First-principles data

scalar-relativistic MP2 gives the Nb–Ir pair (neutral atoms, isolated) (vs. Ecm, classical scattering on the repulsive part of V(r), lowest state found) (remark: not checked against measurements; far from CCSD(T), as second order isn't enough) a cross section for momentum transfer at an energy of 100 eV of 4.74 Å², a cross section for momentum transfer at an energy of 300 eV of 3.26 Å², a cross section for momentum transfer at an energy of 1000 eV of 1.95 Å² and a cross section for momentum transfer at an energy of 3000 eV of 1.09 Å².

r2SCAN gives an O atom (bonded to 4 In; 3.14 Å from the defect) at interstitial H (charge -1; as a hydroxyl; nearest metals Zn at 2.4 Å, In at 2.6 Å, In at 2.7 Å, In at 2.7 Å and In at 2.8 Å) in a-In–Ga–Zn–O with cation ratio In:Ga:Zn = 5:1:3 (remark: not checked against measurements; a learned potential made the glass; it may ionize in a larger cell; metals trap two of the electrons, and in HSE06 such forms are almost never as stable as charge +1; without the cell's charged background, about 0.2 eV higher per unit of positive charge; with the core hole its sign may differ) an initial-state O 1s core-level binding energy shift relative to the O average in the defect-free film of 0.31 eV and an initial-state O 1s core-level binding energy shift relative to the same atom in the defect-free structure of 0.40 eV.

r2SCAN ΔSCF on r2SCAN+rVV10 geometries gives a C atom (in C6H6N; bonded to N and 2 C, and to Y of the surface) of the adsorbed product of the step OH* + aniline → NHPh* + H2O on bixbyite-phase Y2O3(111) after hydroxylation, with 3.1 OH/nm² in bridging positions (adsorbate coverage of 0.52 per nm²) (remark: its lab check passed, but had no case like this; the product may have lower forms) an EB(C 1s) (adsorbate-free surface E_vac = 0, calibrated to one experimental line) of 289.91 eV.

HSE06 on r2SCAN geometries gives an In atom (neighbours O at 2.03, 2.07, 2.10, 2.22 and 2.35 Å; H at 2.42 Å; nearest metal Zn at 3.18 Å; 2.42 Å from the defect) at interstitial H (charge 0; as H on metal; nearest metals Zn at 1.6 Å, Zn at 1.9 Å, In at 2.4 Å, Zn at 3.1 Å and Zn at 3.2 Å) in amorphous In-Zn oxide (In:Zn = 1:1) (remark: a learned potential made the glass; the structure isn't a minimum in HSE06; this form is never the stable one in HSE06) a s-channel spin population in the atom's projector augmented-wave sphere of -0.004 electrons, an on-site p spin magnetisation within the PAW radius of -0.004 electrons and a d component of the site-projected spin magnetisation (PAW sphere) of 0.002 electrons.

transition-state theory on rev-vdW-DF2//r2SCAN+rVV10 predicts that the reaction N-H* + Hf(NMe2)4 → N-Hf(NMe2)3* + HNMe2 (Hf(NMe2)4 = tetrakis(dimethylamido)hafnium) at a full inhibitor layer of acetic acid (bound by AcOH + NH2* → C2H3O2* + NH3; 4.3 per nm²) on amorphous Si3N4 with 4.3 NH2 and 4.3 NH per nm² (1.16 nm² cell, gas at 10 Pa) (remark: not checked against measurements; its edge-sharing tetrahedra may be unusually reactive; one patch of a glass that a learned potential made; the slab has a lower form; with estimated vibrations) has an Arrhenius activation energy of the reaction from the adsorbed state at 250 °C of 1.47 eV, a decadic logarithm of the rate coefficient in s⁻¹ for reaction out of the adsorbed state at 250 °C of -5.0, a log10 of the reverse rate constant in s⁻¹ at 250 °C of 9.9 and a log10 of the reaction probability at 250 °C of -18.5.

PBEsol gives the Ru(Ge) defect in alpha-germanium (uncharged) (remark: from a small supercell, whose images affect the defect strongly; the host's gap nearly or wholly closes in this functional; sensitive to a small gap between the defect's levels) a Ru self-force constant (same in all directions) of 16.7 eV/Å².

HSE06-D3(BJ)//r2SCAN+rVV10 gives the etch step (*O)SiF3 + H2O(g) → *OH + SiF3(OH)(g) (H2O breaking the last Si-O back bond; once the site has reacted with 1 HF) on amorphous SiO2 with 4.1 F per nm² (at the Si that starts bonded to F at 1.56, F at 1.57, F at 1.57 and O at 1.61 Å, whose 1.61 Å bond breaks, 1.45 nm² cell) (remark: not checked against measurements; one patch of a glass that a learned potential made; one site of one small amorphous model; the surface is metastable, as it has a lower form) an adsorption energy of the pre-reaction complex (negative if exothermic) of -0.26 eV, a ΔE (separated reactants → separated products) of 0.12 eV, a reaction energy E_rxn (separated reactants to separated products, best of the sites sampled) of 0.08 eV, an E(adsorbed products) − E(separated reactants) of -0.54 eV and an E_des of the gaseous product of 0.66 eV.

r2SCAN gives amorphous InGaZnO4 containing an H_i defect (+1 charge state, OH with O bonded to Zn×3 (2.00/2.03/2.04 Å), d(H···O) = 1.81 Å to the next O) (remark: a learned potential made the glass; this method's wavenumbers just missed their lab check) a harmonic O–H stretch wavenumber of 3456 cm⁻¹, an interatomic distance of the O–H bond of 0.978 Å and a QB(H) of 0.61 e.

r2SCAN+rVV10 predicts that one He atom in hydrogenated amorphous silicon nitride (SiN:H) with 20% H (modelled as Si44N62H26) (at one cell's bottleneck, in a ring of 6 Si and 6 N atoms, centred 1.65 Å from the nearest atom of the undisturbed glass, closest contact He to H 1.76 Å) (remark: not checked against measurements; the glass is a bond-switching model) has an Ea for permeation (highest transition state on the easiest route through the glass vs. the free gas) of 1.03 eV, a migration energy Em (deepest site to the peak of the lowest-barrier path across the glass) of 0.98 eV and a ZPE correction to the activation energy of permeation of 0.07 eV.

r2SCAN ΔSCF gives a-InGaO (In:Ga = 1:5) (quenched structure 1, no defects) (remark: such values missed their lab check; a learned potential made the glass) a shift in the average binding-energy separation (O 1s minus In 3d) with respect to crystalline In2O3 of 0.27 eV and a Δ(ΔBE) vs. crystalline β-Ga2O3 (mean O 1s BE minus mean Ga 2p BE) of -0.11 eV.

harmonic transition-state theory on optB88-vdW//rev-vdW-DF2 predicts that the reaction CH3C(O)CH2O* + O* → CH2C(O)CH2O* + OH* on the Cu(111) surface (remark: the same calculation in rev-vdW-DF2 missed its lab check on barriers) has a 200 °C forward rate constant per site at unit coverages, log10(k/s⁻¹) of 9.1, a 300 °C forward rate constant per site at unit coverages, log10(k/s⁻¹) of 9.5, a 400 °C forward rate constant per site at unit coverages, log10(k/s⁻¹) of 9.8 and a log10 kb (s⁻¹ per site, unit coverages) at 300 °C of 9.8.

PBEsol gives randomly distributed Si_Ni substitutional defects in nickel disilicide (NiSi2) (Fm-3m) (concentration 36% on the nickel sublattice, 12.1 per 100 sites overall) (remark: the lattice partly rebuilt itself on relaxing; a cell changed shape, which a film might not allow) a D_calc of 3.96 g/cm3 and a volumetric strain with respect to the ideal crystal with an equal number of sites (error bar of at least 0.5 percentage points) of 11.2 %.

r2SCAN+rVV10 gives the reaction Si-O + H2 → Si-H + H-O of one molecule with one Si-O bond in amorphous SiOCN with 11 at.% H (Si40O40N18C10H14 model) (at one 1.63 Å bond picked as typical, with the attacked Si bonded to 2 O, 1 N and 1 C, and the leaving O to 2 Si at an angle of 126° to the bond, before the molecule comes) (remark: the glass is a bond-switching model) a partial charge of the attacked silicon from Bader analysis of 3.05 e and a Bader charge on the leaving O atom of -1.64 e.

PBEsol (partly with r2SCAN force constants) + T-matrix and Boltzmann transport gives the C(Al) defect in α-alumina (q = 0, S = 1/2, C displaced from the lattice site, orientationally averaged) (remark: the same calculation in r2SCAN missed its lab check; leaves out scattering by the defect's spin or reorientation) a critical defect density nc for a 10% loss of lattice thermal conductivity (LTC) at 300 K of 5.4e+19 cm^-3.

r2SCAN-D4//ωB97X-D3(BJ) gives gaseous SiCl3 (name: silicon trichloride) an adiabatic IE of 7.98 eV.

r2SCAN gives interstitial N in RhAl (Pm-3m) (another low site, N next to 2 Al and 4 Rh, 1.49 Å from the nearest ideal Al site) (remark: not checked against measurements) an energy above the r2SCAN ground-state configuration (N coordinated by 2 Rh and 4 Al, ZPE not included) of 0.03 eV.

HSE06 (partly with r2SCAN force constants) + T-matrix and Boltzmann transport predicts that O on Sb's site in AlSb (F-43m) (charge -1, O relaxed off the site, no free-carrier scattering, 1e20 defects/cm³, 300 K, relaxation-time approximation) (remark: the same calculation in r2SCAN missed its lab check on dopants that give free carriers; the defect's scattering is probably a little low) has a vibrational frequency below which modes carry 50% of the phonon heat flux of 1.4 THz and a phonon mean free path (MFP) at which cumulative κ reaches 50% of the total of 42 nm.

LAK on r2SCAN geometries gives an O atom (bonded to 3 In and 1 Zn; 3.29 Å from the defect) at an O vacancy (charge +2; the missing O was bonded to 4 In; nearest metals In at 2.1 Å, In at 2.2 Å, In at 2.3 Å, In at 2.3 Å and In at 3.4 Å) in amorphous In-Zn oxide (In:Zn = 5:1) (remark: such values missed their lab check; a learned potential made the glass; includes a lasting rearrangement of the glass; the sign means little, as η is near 1) a C_Q (e²qQ/h) of ¹⁷O of -0.80 MHz.

HSE06 (partly with r2SCAN force constants) + T-matrix and Boltzmann transport gives P on Ga's site in α-Ga2O3 (R-3c) (charge +2, no free-carrier scattering, averaged over directions) (remark: the same calculation in r2SCAN missed its lab check on dopants that give free carriers; the defect's scattering is probably a little low) a critical defect density nc for a 10% loss of lattice thermal conductivity (LTC) at 300 K of 1.2e+20 cm^-3.

binary-encounter-Bethe (BEB) theory on Hartree-Fock orbitals with an ωB97M-V threshold gives gaseous Ti(OiPr) (name: isopropoxotitanium) (remark: not checked against measurements; Hartree-Fock's electronic state may differ from DFT's; a ground state's spin is unsure) a maximum of the total ionization cross section σ_ion(E) for electron collisions of 13.9 Å² and an energy of the electron-impact ionisation cross-section maximum of 73 eV.

DD-PBE0 on r2SCAN+rVV10 geometries gives a perovskite cell of 4 SrTiO3 units with co-substitution of 1 Sr by La and 1 Ti by Al ((110) film, biaxial strain ε = +2%, minimum-energy configuration among those sampled, P1) (remark: not checked against measurements; for one orientation of the dopants) a calculated bandgap energy of 3.6 eV.

r2SCAN predicts that an In atom (with a share of the trapped electrons; neighbours O at 2.16, 2.23 and 2.25 Å; nearest metal Zn at 2.83 Å; 2.78 Å from the defect) at interstitial H (charge -1; as a hydroxyl; nearest metals Zn at 2.4 Å, Ga at 2.5 Å, Zn at 2.6 Å, In at 2.8 Å and In at 3.0 Å) in a-In–Ga–Zn–O with cation ratio In:Ga:Zn = 5:1:6 (remark: such values missed their lab check, which had only other elements; a learned potential made the glass; it may ionize in a larger cell; metals trap two of the electrons, and in HSE06 such forms are almost never as stable as charge +1) has a ¹¹⁵In NMR quadrupolar coupling parameter C_Q of -262 MHz and an EFG asymmetry parameter η of 0.76.

G0W0 from r2SCAN + r2SCAN relaxation energies gives the O(N) defect in silicon carbodiimide nitride (Si2CN4) (Aea2) (substitutional site 8b, coordination number 1 with C ligands, mean bond length at the site 1.21 Å) (remark: the host's gap may be too narrow; not converged with the cell's size; not checked against measurements) an E(+1/0) - E_VBM of 3.75 eV and an E(0/-1) - E_VBM of 3.88 eV.

HSE06 gives Ge(Si)-Si(i) in silicon-I (charge -1, spin 1/2, about Cs symmetry, nucleus: Si with 4 Si at 2.36 to 2.37 Å, 2.94 Å from the atom with the most spin, mean of 2 alike) (remark: probably depends on the cell's size; sensitive to the k-mesh; the isotropic part lacks core polarization) a ²⁹Si principal hyperfine coupling constant (smallest in magnitude) of -91.9 MHz, an intermediate-magnitude principal value of the ²⁹Si hyperfine tensor of -92.7 MHz and a silicon-29 hyperfine interaction along the principal axis of strongest coupling of -98.7 MHz.

scalar-relativistic r2SCAN predicts that the Ca–Fe pair (neutral atoms, isolated) (spin treatment: unrestricted, state: lowest found) has a spin-squared expectation value ⟨S²⟩ at 0.2 Å of 2.01, a spin-squared expectation value ⟨S²⟩ at 0.25 Å of 2.01, a spin-squared expectation value ⟨S²⟩ at 0.3 Å of 2.01, a spin-squared expectation value ⟨S²⟩ at 0.35 Å of 2.01, a spin-squared expectation value ⟨S²⟩ at 0.4 Å of 2.01 and a spin-squared expectation value ⟨S²⟩ at 0.45 Å of 2.01.

BEEF-vdW on rescaled rev-vdW-DF2 geometries predicts that Hf in place of one Ir atom in the top plane of the Ir(111) surface (remark: the same calculation in rev-vdW-DF2 missed its lab check on pure metals) has an energy to replace one iridium atom with hafnium using the elemental solids as reservoirs of -2.67 eV and an impurity segregation energy, E(this site) − E(same site type 4.4 Å deep) of -0.23 eV.

harmonic transition-state theory on r2SCAN+rVV10//rev-vdW-DF2 predicts that the reaction Al(CH3)Cl2* → Al(CH3)Cl* + Cl* on Al/Ir-terminated IrAl(110) (remark: the same calculation in rev-vdW-DF2 missed its lab check on barriers) has a log₁₀ of the forward rate constant kf (s⁻¹) at 200 °C of 11.8, a log₁₀ of the forward rate constant kf (s⁻¹) at 300 °C of 12.0, a log₁₀ of the forward rate constant kf (s⁻¹) at 400 °C of 12.2, a log10 kb (s⁻¹ per site, unit coverages) at 300 °C of 11.8 and a log10 of the reactive sticking probability at 300 °C of 0.0.

r2SCAN+rVV10//rev-vdW-DF2 gives the reaction Al(C2H5)2(dmap)* → Al(C2H5)2* + dmap* on Al/Ni-terminated NiAl(110) (dmap: 1-dimethylamino-2-propoxide) (remark: the same calculation in rev-vdW-DF2 missed its lab check) an ETS − EIS, with the adsorbed reactant as initial state of 0.90 eV and a transition-state energy relative to the gas-phase reactant of -0.96 eV.

transition-state theory on r2SCAN+rVV10 (no better than guessing on published processes) predicts that the initial uptake of dicarbonyl(cyclopentadienyl)(ethyl)ruthenium with no inhibitor on bare Ru(0001) vs. methylated a-SiO2 as a SiOCH model (2.8 nm⁻² Si-CH3, 1.4 nm⁻² OH) (p_precursor = 10 Pa) (remark: this method missed its lab check on sticking probabilities; first steps on ideal surfaces, not a film's selectivity; one patch of a glass that a learned potential made; the slab may have a lower form; this approach missed its lab check on selectivity; uptake on Ru(0001) may be too high) has a log10(R_Ru(0001)/R_SiOCH) for uptake at 150 °C of 15.0, a log10(R_Ru(0001)/R_SiOCH) for uptake at 250 °C of 12.3 and a log10(R_Ru(0001)/R_SiOCH) for uptake at 350 °C of 10.4.

HSE06 predicts that W on Ga's site with added H near the interface of amorphous HfO2 on amorphous InGa3Zn2O8 (5.8 Å into the amorphous InGa3Zn2O8 from interface 1) (remark: one site in one model) has an integrated spin density in charge state +3 of 1 μ_B and a highest Hirshfeld atomic spin density, on W, q = +3 of 0.75 μ_B.

r2SCAN-D4//ωB97X-D3(BJ) gives the gas-phase reaction Ru(chd)(CO)2 + cyclo[NHSiH2NHSiH2] → RuH(cyclo[NSiH2NHSiH2])(chd)(CO)2 (second reactant: a molecular model of a silazane ring of two Si; surface modeled: silicon nitride; chd: 1,3-cyclohexadiene) (remark: not checked against measurements; the pair has a much lower bound form, so the molecule may stay on the site instead; a structure keeps a stray imaginary mode; the path may end in a higher isomer of the product) an enthalpy change of the reaction at 298 K of 18.5 kJ/mol.

RPBE ΔSCF on r2SCAN+rVV10 geometries predicts that a surface Mo atom (bonded to O and 10 Mo, and to N of the adsorbate; 1.0 Å below the adsorbate-free surface's top heavy atom) beside intact adsorbed HNMe2 on half-monolayer (2×1) phase of O in triply coordinated sites on Mo(110) (adsorbate coverage of 0.89 per nm²) (remark: its lab check passed, but had no case like this) has a BE(Mo 3d5/2) relative to the Fermi edge with single-line experimental calibration of 228.12 eV and a Mo 3d5/2 relative binding energy (substrate line set to zero) of 0.22 eV.